First-principles data

Within r²SCAN+rVV10, the removal of one surface atom as SiF4(g) on F/Si₀.₅Ge₀.₅(100)-p(2×2) (buckled dimers) at 9.8 F nm⁻², from the clean surface (1.23 nm² slab cell) (remark: not checked against measurements; a rebuilt layer, which a real surface needn't reach; an upper bound; one random arrangement of the alloy) is found to have an E_removal (easiest site found, any ligands from the surface) of 2.12 eV.
The removal of one surface atom as GeCl4(g) on Ge(111) terminated with 1 ML Cl (one per top Ge atom) and carrying an extra 1.6 Cl/nm² (1.25 nm² slab cell) was studied in RPBE//r²SCAN+rVV10 (remark: not checked against measurements; a rebuilt layer, which a real surface needn't reach; an upper bound), where its E_removal (easiest site found, any ligands from the surface) equals -0.66 eV.